First-principles data

BEEF-vdW gives IrNi12Ga3 (P4/mmm) a net magnetization of 0.2 Bohr magnetons per atom.